Relaxed structures from a DFT study of interstitial Fe in MgZn7Se8 (F-43m)

They can include metastable forms and reference structures, such as a clean host or a free molecule. Learned potentials proposed many of the starting structures, and made any amorphous part.

A periodic cell (FeMg4Se32Zn28, charge +1, atomic moments summing to 2.8 μB), relaxed in r2SCAN with forces of up to 0.11 eV/Å left:
65
Lattice="0 11.4043 0 -11.4043 0 0 0 0 11.4043" pbc="T T T"
Zn -2.88 2.827 0.009
Zn -8.588 2.87 0.005
Mg -5.707 5.691 0.003
Zn -8.574 8.529 0.01
Mg -0.003 11.393 0.001
Zn -5.845 0.108 0.057
Zn -2.848 8.527 0.103
Se -4.3 1.417 1.43
Se -9.961 1.461 1.449
Se -7.177 4.243 1.449
Se -1.455 4.274 1.402
Se -10.008 7.109 1.402
Se -7.159 9.972 1.423
Se -4.265 7.136 1.487
Se -1.448 9.944 1.482
Zn -5.737 2.842 2.84
Zn -0.022 2.855 2.821
Zn -8.59 5.682 2.825
Zn -11.401 8.529 2.844
Zn -5.733 8.544 2.839
Zn -8.584 11.402 2.843
Zn -2.878 11.385 2.841
Zn -2.874 5.668 2.851
Se -7.186 1.453 4.226
Se -1.473 1.451 4.241
Se -9.963 4.228 4.221
Se -7.183 7.143 4.243
Se -1.449 7.121 4.215
Se -4.265 9.93 4.234
Se -4.306 4.264 4.262
Se -9.993 9.969 4.263
Zn -11.374 0.093 5.586
Zn -5.834 5.637 5.59
Zn -2.847 8.509 5.595
Mg -5.722 0.007 5.68
Zn -8.58 2.836 5.679
Zn -2.881 2.863 5.695
Mg -11.398 5.684 5.697
Zn -8.584 8.552 5.703
Se -9.992 1.419 7.114
Se -4.276 1.474 7.147
Se -1.456 4.218 7.142
Se -7.161 4.265 7.112
Se -4.295 6.997 7.091
Se -7.171 9.944 7.147
Se -1.318 9.977 7.098
Se -9.937 7.138 7.157
Fe -3.307 9.005 8.143
Zn -0.015 2.83 8.539
Zn -5.736 2.861 8.543
Zn -8.582 11.389 8.536
Zn -2.88 0.106 8.567
Zn -2.851 5.6 8.567
Zn -8.579 5.669 8.553
Zn -11.336 8.523 8.576
Zn -5.814 8.526 8.562
Se -7.184 1.452 9.945
Se -1.479 7.152 9.947
Se -1.46 1.462 9.957
Se -4.268 4.21 9.954
Se -10.017 4.27 9.966
Se -7.19 7.129 9.954
Se -9.934 9.939 9.956
Se -4.31 9.992 10.125
Zn -0.03 5.686 11.394

A periodic cell (FeMg4Se32Zn28, charge +3, atomic moments summing to 4.4 μB), relaxed in r2SCAN with forces of up to 0.11 eV/Å left:
65
Lattice="0 11.4043 0 -11.4043 0 0 0 0 11.4043" pbc="T T T"
Se -4.256 1.382 1.387
Se -1.444 4.27 1.388
Se -10.011 7.131 1.386
Se -7.101 9.933 1.392
Se -9.926 1.447 1.475
Se -7.185 4.208 1.475
Se -4.24 7.137 1.46
Se -1.468 9.918 1.461
Fe -8.554 2.831 2.838
Zn -2.857 5.681 2.834
Zn -5.681 8.522 2.844
Zn -0.032 8.526 2.845
Zn -2.857 11.366 2.839
Zn -5.485 2.819 2.853
Zn -0.226 2.82 2.853
Zn -8.57 5.911 2.858
Zn -8.547 11.155 2.866
Se -7.178 1.459 4.219
Se -9.924 4.203 4.218
Se -1.471 7.133 4.219
Se -4.238 9.919 4.222
Se -1.454 1.37 4.301
Se -4.248 4.273 4.294
Se -7.094 7.125 4.303
Se -10.012 9.926 4.304
Zn -2.854 2.821 5.724
Zn -5.672 5.688 5.724
Zn -8.556 8.523 5.726
Zn -2.859 8.521 5.707
Zn -0.032 11.352 5.726
Mg -0.086 5.763 5.777
Mg -5.62 11.292 5.778
Zn -8.558 2.82 5.923
Se -10.012 1.374 7.146
Se -7.097 4.272 7.143
Se -4.268 7.106 7.13
Se -1.44 9.943 7.13
Se -4.242 1.442 7.156
Se -1.46 4.206 7.152
Se -9.936 7.136 7.163
Se -7.174 9.92 7.16
Zn -5.678 2.821 8.549
Zn -0.031 2.821 8.546
Zn -8.554 5.685 8.545
Zn -2.856 5.67 8.544
Zn -5.695 8.524 8.544
Zn -8.556 11.365 8.547
Zn -2.86 11.367 8.548
Zn -0.019 8.522 8.552
Se -7.102 1.382 9.947
Se -1.465 1.441 9.933
Se -4.242 4.206 9.937
Se -10.006 4.273 9.944
Se -7.172 7.136 9.928
Se -9.933 9.917 9.932
Se -1.438 7.101 9.96
Se -4.273 9.948 9.966
Zn -8.565 2.818 11.181
Mg -5.62 5.761 11.312
Mg -0.088 11.291 11.311
Zn -2.853 2.821 11.372
Zn -0.028 5.692 11.37
Zn -8.552 8.523 11.373
Zn -2.855 8.522 11.385
Zn -5.684 11.36 11.375

A periodic cell (FeMg4Se32Zn28, charge +1, atomic moments summing to 2.9 μB), relaxed in r2SCAN:
65
Lattice="0 11.4043 0 -11.4043 0 0 0 0 11.4043" pbc="T T T"
Zn -2.825 2.839 0.014
Zn -0.005 5.737 0.04
Zn -2.82 8.527 0.014
Mg 0 11.391 0.008
Zn -8.584 2.856 0.074
Zn -5.535 11.28 0.119
Se -1.417 4.283 1.409
Se -9.945 7.132 1.425
Se -4.233 7.154 1.447
Se -7.114 9.96 1.424
Se -9.966 1.447 1.476
Se -4.239 1.435 1.458
Se -7.152 4.246 1.452
Se -1.45 9.936 1.467
Zn -8.536 0 2.834
Zn -5.713 2.849 2.846
Zn -0.027 2.845 2.83
Zn -8.537 5.699 2.85
Zn -2.83 5.716 2.832
Zn -5.672 8.547 2.843
Zn -11.384 8.552 2.845
Zn -2.82 11.388 2.879
Se -7.158 1.457 4.234
Se -9.985 4.259 4.193
Se -4.245 4.266 4.243
Se -1.452 7.176 4.225
Se -4.237 9.948 4.242
Se -1.402 1.425 4.284
Se -7.11 7.14 4.253
Se -9.944 9.977 4.268
Zn -8.591 2.866 5.596
Zn -5.556 5.809 5.592
Mg -5.698 0.004 5.697
Zn -2.824 2.856 5.686
Mg -0.002 5.718 5.683
Zn -8.528 8.546 5.698
Zn -2.829 8.57 5.684
Zn 0.001 11.366 5.666
Se -7.185 4.433 6.959
Se -4.193 1.437 7.141
Se -1.457 4.256 7.141
Se -9.972 7.2 7.137
Se -4.236 7.152 7.132
Se -1.409 9.988 7.116
Se -9.954 1.447 7.155
Se -7.144 9.939 7.156
Fe -7.974 2.84 8.506
Zn -0.083 2.838 8.549
Zn -2.823 5.706 8.548
Zn -8.594 5.78 8.534
Zn -5.706 8.536 8.549
Zn -0.026 8.548 8.544
Zn -5.533 2.802 8.59
Zn -8.564 11.298 8.573
Zn -2.826 11.379 8.554
Se -9.979 4.255 9.947
Se -7.156 7.151 9.934
Se -1.466 1.438 9.956
Se -4.198 4.252 9.961
Se -1.408 7.116 9.978
Se -9.975 9.906 9.956
Se -4.241 9.94 9.962
Se -7.162 1.284 10.124
Mg -5.696 5.7 11.396
Zn -8.538 8.54 11.388

A periodic cell (FeMg4Se32Zn28, charge +1, atomic moments summing to 2.9 μB), relaxed in r2SCAN:
65
Lattice="0 11.4043 0 -11.4043 0 0 0 0 11.4043" pbc="T T T"
Se -9.907 1.443 1.402
Se -4.295 1.416 1.402
Se -7.151 4.243 1.431
Se -1.435 4.29 1.365
Se -9.982 7.128 1.409
Se -4.23 7.141 1.425
Se -1.462 9.927 1.432
Se -7.142 9.973 1.386
Zn -11.269 2.971 2.673
Zn -5.787 8.458 2.729
Zn -2.889 11.37 2.736
Zn -5.724 2.84 2.829
Zn -8.534 5.709 2.815
Zn -2.858 5.677 2.833
Zn -0.018 8.53 2.835
Zn -8.56 11.382 2.828
Se -7.17 1.441 4.209
Se -9.911 4.257 4.216
Se -4.3 4.278 4.249
Se -1.468 7.136 4.225
Se -9.988 9.967 4.243
Se -1.305 1.645 4.274
Se -7.134 7.125 4.26
Se -4.323 9.822 4.28
Fe -2.641 11.383 5.206
Zn -8.556 2.825 5.673
Zn -2.853 2.973 5.72
Mg -11.393 5.69 5.678
Zn -5.723 5.689 5.68
Zn -2.888 8.41 5.731
Zn -8.554 8.557 5.674
Zn -11.347 11.396 5.681
Mg -5.767 11.388 5.697
Se -9.969 1.415 7.115
Se -4.196 1.422 7.109
Se -7.129 4.25 7.092
Se -9.926 7.149 7.126
Se -1.456 9.96 7.116
Se -1.441 4.278 7.186
Se -4.311 7.069 7.161
Se -7.18 9.923 7.162
Zn -11.401 2.833 8.534
Zn -5.723 2.839 8.529
Zn -8.551 5.673 8.528
Zn -8.564 11.384 8.535
Zn -2.86 5.679 8.583
Zn -11.357 8.481 8.565
Zn -5.733 8.527 8.551
Zn -2.86 11.375 8.609
Se -7.123 1.409 9.937
Se -1.454 1.448 9.928
Se -4.251 4.198 9.923
Se -7.182 7.14 9.931
Se -9.959 9.936 9.917
Se -9.976 4.265 9.954
Se -1.43 7.13 9.961
Se -4.302 9.958 9.97
Zn -2.855 2.822 11.379
Zn -8.522 2.857 11.363
Zn -11.388 5.711 11.37
Mg -5.698 5.686 11.366
Zn -8.576 8.536 11.374
Zn -2.859 8.545 11.374
Zn -5.72 11.395 11.374
Mg -0.001 11.395 11.384

A periodic cell (FeMg4Se32Zn28, atomic moments summing to 2.1 μB), relaxed in r2SCAN:
65
Lattice="0 11.4043 0 -11.4043 0 0 0 0 11.4043" pbc="T T T"
Zn -5.693 0.021 0.017
Zn -8.554 2.879 0.017
Mg -5.7 5.703 -0.001
Zn -0.013 5.72 0.026
Se -1.494 9.968 1.304
Se -1.434 4.252 1.399
Se -9.997 7.156 1.445
Se -7.161 9.994 1.389
Se -4.252 1.404 1.45
Se -9.93 1.489 1.493
Se -7.153 4.257 1.468
Se -4.242 7.183 1.465
Zn -5.706 2.823 2.831
Zn -2.883 5.62 2.824
Zn -8.584 5.696 2.843
Zn -5.811 8.547 2.822
Zn -8.524 0.019 2.866
Zn -0.019 2.869 2.871
Zn -11.351 8.596 2.936
Zn -2.803 11.379 2.907
Fe -2.362 8.806 3.28
Se -4.384 9.952 4.219
Se -1.418 1.446 4.298
Se -7.145 1.472 4.257
Se -9.922 4.221 4.254
Se -4.306 4.251 4.27
Se -1.428 6.915 4.296
Se -7.154 7.108 4.277
Se -9.922 10.022 4.311
Zn -11.393 0.017 5.718
Zn -8.523 2.853 5.725
Zn -2.839 2.881 5.704
Zn -5.677 5.725 5.698
Zn -8.522 8.575 5.711
Zn -2.775 8.606 5.727
Mg -5.691 0.058 5.751
Mg -11.287 5.648 5.808
Se -9.965 1.448 7.146
Se -7.105 4.305 7.133
Se -4.254 7.166 7.104
Se -4.213 1.497 7.188
Se -1.445 4.239 7.183
Se -9.905 7.203 7.202
Se -7.155 9.977 7.166
Se -1.401 10.022 7.172
Zn -2.861 5.712 8.524
Zn -5.712 8.556 8.523
Zn -8.536 0.028 8.57
Zn -2.84 0.016 8.584
Zn -11.398 2.86 8.584
Zn -5.702 2.876 8.573
Zn -8.528 5.709 8.582
Zn -0.002 8.578 8.581
Se -4.23 4.259 9.948
Se -9.935 9.97 9.944
Se -4.314 9.997 9.947
Se -7.12 1.456 10
Se -1.448 1.472 9.958
Se -9.975 4.304 9.997
Se -1.424 7.114 9.955
Se -7.144 7.179 9.955
Zn -2.888 8.544 11.301
Mg -11.349 0.057 11.401
Zn -2.874 2.824 11.403
Zn -8.582 8.547 11.392

A periodic cell (FeMg4Se32Zn28, atomic moments summing to 2.1 μB), relaxed in r2SCAN:
65
Lattice="0 11.4043 0 -11.4043 0 0 0 0 11.4043" pbc="T T T"
Zn -2.807 8.523 0.013
Zn -5.666 11.398 0.018
Zn -8.515 8.591 0.083
Fe -8.385 6.206 0.473
Se -4.25 1.424 1.434
Se -7.115 4.167 1.366
Se -1.409 4.232 1.416
Se -9.927 1.43 1.455
Se -10.229 7.147 1.515
Se -4.194 7.147 1.468
Se -7.073 10.003 1.459
Se -1.462 9.968 1.468
Zn -11.371 2.841 2.849
Zn -2.813 5.674 2.839
Zn -8.518 0.009 2.854
Zn -2.839 0.012 2.879
Zn -5.647 2.845 2.883
Zn -8.487 5.744 2.882
Zn -5.675 8.521 2.853
Zn -0.096 8.666 2.995
Se -7.12 1.45 4.238
Se -9.883 4.227 4.216
Se -4.21 9.923 4.248
Se -1.378 1.411 4.285
Se -4.235 4.271 4.284
Se -7.071 7.124 4.32
Se -1.474 7.139 4.279
Se -9.926 9.986 4.303
Zn -8.531 2.818 5.684
Zn -2.819 2.818 5.703
Mg -11.364 5.67 5.669
Zn -5.665 5.681 5.724
Zn -8.519 8.522 5.729
Zn -2.855 8.527 5.737
Zn -11.377 11.388 5.729
Mg -5.678 11.376 5.699
Se -9.934 1.398 7.124
Se -7.08 4.211 7.094
Se -1.423 4.221 7.138
Se -1.394 9.949 7.135
Se -4.207 1.425 7.154
Se -9.926 7.123 7.152
Se -4.254 7.099 7.154
Se -7.121 9.911 7.175
Zn -11.397 2.8 8.52
Zn -8.538 5.603 8.478
Zn -2.814 5.666 8.541
Zn -5.665 2.814 8.55
Zn -11.369 8.517 8.562
Zn -5.651 8.543 8.576
Zn -8.522 11.365 8.55
Zn -2.825 11.37 8.553
Se -1.429 1.422 9.938
Se -4.188 4.197 9.922
Se -7.131 7.028 9.877
Se -7.081 1.373 9.952
Se -9.965 4.218 9.957
Se -1.409 7.103 9.958
Se -9.894 9.906 9.95
Se -4.242 9.957 10
Zn -8.526 2.759 11.367
Zn -2.821 2.811 11.399
Mg -5.606 5.68 11.391
Zn -0.003 5.658 11.376
Mg -11.368 11.367 11.393

A periodic cell (FeMg4Se32Zn28, charge +2, atomic moments summing to 3.7 μB), relaxed in r2SCAN:
65
Lattice="0 11.4043 0 -11.4043 0 0 0 0 11.4043" pbc="T T T"
Zn -8.539 2.845 0.018
Zn -2.83 8.548 0.017
Se -4.268 1.424 1.404
Se -7.155 4.259 1.445
Se -1.413 4.28 1.412
Se -9.957 7.123 1.44
Se -4.244 7.174 1.449
Se -7.125 9.959 1.448
Se -9.919 1.44 1.456
Se -1.425 9.936 1.452
Zn -11.287 2.845 2.857
Zn -5.821 2.846 2.857
Fe -2.86 2.836 2.855
Zn -8.539 5.685 2.858
Zn -2.842 5.818 2.856
Zn -11.389 8.545 2.853
Zn -5.684 8.542 2.865
Zn -2.84 11.28 2.858
Zn -8.543 11.395 2.865
Se -7.165 1.44 4.262
Se -1.416 1.423 4.294
Se -9.92 4.246 4.261
Se -4.268 4.278 4.293
Se -7.124 7.128 4.271
Se -1.431 7.173 4.254
Se -4.24 9.926 4.266
Se -9.962 9.966 4.275
Zn -8.542 2.837 5.712
Mg -11.375 5.717 5.71
Zn -8.541 8.546 5.728
Zn -2.835 8.536 5.711
Mg -5.703 11.389 5.715
Zn -2.841 2.845 5.847
Zn -5.821 5.82 5.845
Zn -11.28 11.277 5.834
Se -9.958 1.428 7.143
Se -7.127 4.255 7.148
Se -4.251 7.13 7.146
Se -1.427 9.962 7.144
Se -4.244 1.431 7.185
Se -1.421 4.256 7.174
Se -9.926 7.16 7.174
Se -7.149 9.936 7.17
Zn -11.386 2.849 8.562
Zn -5.687 2.838 8.564
Zn -8.541 5.709 8.57
Zn -2.83 5.689 8.558
Zn -11.379 8.542 8.565
Zn -5.706 8.544 8.563
Zn -8.54 11.378 8.561
Zn -2.835 11.392 8.57
Se -1.426 1.442 9.929
Se -4.249 4.259 9.929
Se -7.153 7.162 9.945
Se -9.926 9.932 9.947
Se -7.127 1.433 9.976
Se -9.954 4.261 9.981
Se -1.426 7.133 9.974
Se -4.25 9.96 9.978
Zn -2.838 2.849 11.265
Zn -11.286 5.808 11.295
Zn -5.826 11.262 11.281
Mg -5.699 5.717 11.393
Zn -8.542 8.536 11.398
Mg -11.374 11.393 11.393

A periodic cell (FeMg4Se32Zn28, atomic moments summing to 2.1 μB), relaxed in r2SCAN:
65
Lattice="0 11.4043 0 -11.4043 0 0 0 0 11.4043" pbc="T T T"
Zn -8.58 8.545 0.018
Zn -2.83 8.59 0.021
Se -9.949 1.446 1.439
Se -4.269 1.394 1.381
Se -7.153 4.216 1.436
Se -1.413 4.25 1.4
Se -9.989 7.106 1.414
Se -4.223 7.066 1.384
Se -7.139 9.982 1.423
Se -1.447 9.947 1.486
Zn -5.708 2.77 2.815
Zn -0.001 2.833 2.825
Zn -8.536 5.692 2.834
Zn -2.821 5.679 2.843
Zn -8.577 11.396 2.841
Zn -2.839 0.033 2.85
Zn -11.396 8.523 2.861
Zn -5.728 8.628 2.904
Fe -5.642 6.248 3.323
Se -7.187 1.448 4.235
Se -9.958 4.227 4.208
Se -4.273 4.204 4.205
Se -1.469 7.157 4.239
Se -4.221 9.992 4.243
Se -1.425 1.452 4.275
Se -10.028 10.018 4.279
Se -7.43 7.202 4.412
Mg -5.706 0.016 5.692
Zn -0.034 0.031 5.716
Zn -8.564 2.876 5.687
Zn -2.818 2.854 5.738
Mg -11.385 5.708 5.673
Zn -5.706 5.764 5.736
Zn -2.88 8.544 5.69
Zn -8.704 8.734 5.876
Se -9.981 1.445 7.121
Se -4.238 1.462 7.148
Se -7.118 4.282 7.113
Se -1.439 9.975 7.121
Se -1.452 4.28 7.158
Se -4.26 7.139 7.165
Se -9.998 7.172 7.201
Se -7.139 9.988 7.21
Zn -5.715 2.838 8.527
Zn -0.016 2.856 8.541
Zn -8.56 5.695 8.528
Zn -2.87 11.384 8.544
Zn -8.576 0.028 8.572
Zn -2.841 5.717 8.585
Zn -5.706 8.532 8.585
Zn -0.04 8.563 8.588
Se -1.46 1.443 9.917
Se -4.231 4.205 9.908
Se -7.193 7.158 9.942
Se -9.949 9.948 9.948
Se -7.127 1.429 9.968
Se -9.978 4.272 9.958
Se -1.432 7.136 10.012
Se -4.279 9.968 9.988
Mg -5.714 5.657 11.329
Zn -8.571 2.829 11.377
Zn -2.842 2.831 11.383
Zn 0 5.683 11.396
Zn -5.722 11.385 11.386
Mg -0.013 11.398 11.396

A periodic cell (FeMg4Se32Zn28, charge +1, atomic moments summing to 2.8 μB), relaxed in r2SCAN with forces of up to 0.14 eV/Å left:
65
Lattice="0 11.4043 0 -11.4043 0 0 0 0 11.4043" pbc="T T T"
Zn -5.716 0.01 0.015
Mg -0.002 0.008 0.008
Zn -0.013 5.716 0.018
Se -4.272 1.43 1.414
Se -7.17 4.248 1.442
Se -1.426 4.27 1.416
Se -9.992 7.15 1.424
Se -7.152 9.996 1.417
Se -9.945 1.476 1.468
Se -4.226 7.166 1.466
Se -1.476 9.948 1.456
Zn -2.87 0.001 2.848
Zn -8.555 0.015 2.862
Zn -5.699 2.792 2.858
Zn -0.005 2.87 2.857
Zn -8.612 5.718 2.854
Fe -5.709 5.715 2.918
Zn -2.787 5.686 2.872
Zn -5.732 8.62 2.854
Zn -0.027 8.553 2.854
Se -9.944 4.245 4.248
Se -4.242 9.949 4.242
Se -1.425 1.426 4.266
Se -7.18 1.474 4.257
Se -4.232 4.217 4.314
Se -7.189 7.2 4.31
Se -1.472 7.181 4.26
Se -10 9.996 4.27
Mg -5.703 0.011 5.689
Zn -0.017 0.01 5.718
Zn -8.577 2.852 5.728
Zn -5.717 5.707 5.734
Mg -0.001 5.712 5.691
Zn -2.864 8.572 5.726
Zn -2.751 2.757 5.82
Zn -8.669 8.658 5.815
Se -9.997 1.436 7.141
Se -7.143 4.292 7.13
Se -4.295 7.14 7.124
Se -1.436 9.994 7.139
Se -4.26 1.452 7.181
Se -1.44 4.266 7.179
Se -9.978 7.163 7.184
Se -7.165 9.981 7.168
Zn -2.875 5.71 8.544
Zn -5.728 8.561 8.547
Zn -8.571 0.02 8.565
Zn -2.86 0.003 8.577
Zn -5.714 2.874 8.551
Zn -0.007 2.86 8.578
Zn -8.558 5.723 8.562
Zn -0.026 8.568 8.57
Se -1.459 1.46 9.95
Se -4.236 4.24 9.932
Se -7.178 7.187 9.942
Se -9.959 9.961 9.94
Se -7.122 1.436 9.975
Se -9.987 4.306 9.983
Se -1.439 7.123 9.977
Se -4.305 9.991 9.975
Zn -8.621 2.803 11.332
Mg -5.699 5.714 11.34
Zn -2.818 8.613 11.333
Zn -2.852 2.848 11.393
Zn -8.58 8.573 11.396

A periodic cell (FeMg4Se32Zn28, charge +3, atomic moments summing to 4.5 μB), relaxed in r2SCAN:
65
Lattice="0 11.4043 0 -11.4043 0 0 0 0 11.4043" pbc="T T T"
Zn -8.538 2.851 0.015
Zn -2.831 8.547 0.014
Se -9.912 1.434 1.442
Se -7.156 4.262 1.441
Se -9.95 7.134 1.441
Se -4.246 7.174 1.443
Se -1.419 9.93 1.44
Se -7.127 9.958 1.45
Se -4.241 1.444 1.461
Se -1.439 4.243 1.459
Zn -11.391 8.544 2.85
Zn -11.218 2.833 2.869
Zn -5.875 2.837 2.866
Fe -2.839 2.85 2.851
Zn -8.539 5.687 2.851
Zn -2.846 5.864 2.871
Zn -5.687 8.54 2.86
Zn -2.844 11.209 2.862
Zn -8.544 11.394 2.86
Se -7.177 1.43 4.273
Se -1.447 1.449 4.253
Se -4.24 4.241 4.258
Se -9.912 4.26 4.269
Se -7.131 7.135 4.261
Se -1.424 7.18 4.262
Se -4.254 9.915 4.279
Se -9.957 9.961 4.264
Zn -8.544 2.843 5.713
Mg -11.373 5.724 5.718
Zn -8.542 8.547 5.731
Zn -2.835 8.536 5.714
Mg -5.712 11.384 5.723
Zn -2.843 2.84 5.896
Zn -5.876 5.877 5.892
Zn -11.219 11.22 5.886
Se -9.958 1.438 7.145
Se -7.127 4.253 7.149
Se -4.247 7.132 7.149
Se -1.432 9.963 7.143
Se -4.254 1.424 7.191
Se -1.419 4.261 7.177
Se -9.927 7.166 7.172
Se -7.154 9.935 7.171
Zn -5.687 2.842 8.566
Zn -11.39 2.852 8.563
Zn -8.539 5.722 8.562
Zn -2.831 5.689 8.559
Zn -11.375 8.546 8.561
Zn -5.716 8.544 8.562
Zn -8.542 11.375 8.559
Zn -2.836 11.393 8.57
Se -1.425 1.44 9.927
Se -4.246 4.259 9.932
Se -7.154 7.164 9.943
Se -9.927 9.934 9.941
Se -7.131 1.44 9.972
Se -9.949 4.261 9.973
Se -1.431 7.137 9.97
Se -4.247 9.957 9.974
Zn -2.847 2.831 11.242
Zn -11.221 5.872 11.234
Zn -5.875 11.215 11.23
Mg -5.703 5.721 11.386
Zn -8.539 8.545 11.385
Mg -11.373 11.389 11.383

A periodic cell (FeMg8Se64Zn56, charge +2, atomic moments summing to 3.7 μB), relaxed in r2SCAN:
129
Lattice="-11.4043 0 11.4043 0 11.4043 11.4043 -11.4043 11.4043 0" pbc="T T T"
Mg -5.704 5.698 0.008
Zn -2.849 0.027 2.835
Zn -0.03 2.846 2.834
Zn -5.706 2.863 2.847
Zn -8.544 5.701 2.846
Zn -2.867 5.702 2.846
Zn -5.706 8.539 2.845
Zn -11.38 8.557 2.836
Zn -8.56 11.376 2.834
Se -4.279 4.273 4.269
Se -7.131 7.125 4.269
Se -9.981 9.977 4.27
Se -12.831 12.827 4.27
Mg -5.705 0.026 5.697
Zn -8.551 2.854 5.696
Zn -2.859 2.855 5.689
Mg -11.375 5.696 5.699
Zn -5.706 5.7 5.684
Mg -0.031 5.7 5.695
Zn -8.552 8.548 5.689
Zn -2.86 8.545 5.694
Zn -14.243 8.566 5.712
Zn -11.406 11.405 5.696
Mg -5.701 11.371 5.696
Zn -8.568 14.242 5.706
Se -7.129 4.275 7.116
Se -4.283 7.121 7.115
Se -12.829 9.98 7.128
Se -9.981 12.827 7.125
Se -9.947 7.167 7.155
Se -7.171 9.942 7.155
Se -15.642 12.861 7.155
Se -12.867 15.637 7.154
Zn -5.702 2.854 8.516
Zn -8.551 5.705 8.517
Zn -2.861 5.695 8.517
Zn -5.711 8.545 8.519
Zn -11.402 8.555 8.548
Zn -14.255 11.41 8.549
Zn -8.556 11.401 8.546
Zn -11.411 14.254 8.547
Zn -14.257 5.697 8.584
Zn -17.116 8.555 8.585
Zn -0.011 8.566 8.557
Zn -2.842 11.399 8.556
Zn -5.7 14.256 8.582
Zn -8.556 17.113 8.583
Se -7.182 7.174 9.921
Se -9.948 9.947 9.939
Se -12.861 12.859 9.942
Se -15.632 15.624 9.918
Se -9.986 4.295 9.963
Se -12.832 7.133 9.973
Se -15.677 9.978 9.972
Se -4.302 9.978 9.965
Se -18.515 12.823 9.964
Se -7.137 12.828 9.972
Se -9.982 15.673 9.972
Se -12.83 18.507 9.966
Zn -8.646 2.762 11.282
Mg -5.702 5.699 11.279
Zn -2.771 8.636 11.285
Zn -11.44 5.694 11.398
Zn -14.266 8.547 11.405
Zn -8.564 8.56 11.381
Zn -17.118 11.372 11.398
Mg -11.405 11.402 11.399
Zn -5.701 11.434 11.399
Mg -0.004 11.398 11.401
Zn -14.25 14.246 11.383
Zn -8.55 14.263 11.404
Zn -2.855 14.254 11.402
Zn -11.377 17.11 11.4
Zn -8.556 19.955 11.401
Se -12.843 4.274 12.827
Se -10.002 7.14 12.806
Se -18.535 9.966 12.827
Se -7.149 9.996 12.808
Se -15.668 12.806 12.808
Se -4.28 12.835 12.827
Se -12.812 15.659 12.812
Se -9.973 18.529 12.827
Se -15.651 7.158 12.858
Se -12.866 9.944 12.852
Se -21.344 12.869 12.862
Se -9.948 12.862 12.852
Se -7.164 15.645 12.859
Se -18.55 15.658 12.863
Se -15.665 18.544 12.868
Se -12.877 21.335 12.865
Zn -8.702 5.685 14.232
Zn -5.689 8.703 14.236
Zn -17.123 14.105 14.237
Zn -14.107 17.118 14.242
Zn -11.443 8.546 14.252
Zn -14.264 11.369 14.253
Zn -8.551 11.441 14.254
Zn -11.372 14.258 14.256
Fe -17.112 17.104 14.342
Se -12.874 7.155 15.642
Se -15.652 9.932 15.641
Se -7.16 12.869 15.644
Se -9.936 15.647 15.642
Se -9.998 9.991 15.651
Se -18.583 12.837 15.659
Se -12.822 12.815 15.656
Se -21.373 15.628 15.656
Se -15.67 15.664 15.681
Se -18.547 18.543 15.672
Se -12.841 18.579 15.664
Se -15.63 21.369 15.66
Zn -11.411 11.404 17.124
Zn -8.714 8.71 17.247
Zn -14.116 14.112 17.24
Zn -17.11 17.108 17.26
Se -12.841 9.968 18.527
Se -9.977 12.833 18.526
Se -15.671 12.848 18.571
Se -18.554 15.661 18.55
Se -12.853 15.665 18.574
Se -21.367 18.543 18.571
Se -15.664 18.55 18.553
Se -18.549 21.361 18.573
Zn -8.573 11.409 19.961
Zn -11.405 14.239 19.961
Se -12.867 12.859 21.353
Se -15.65 15.646 21.354
Se -18.565 18.561 21.356
Se -21.353 21.345 21.351
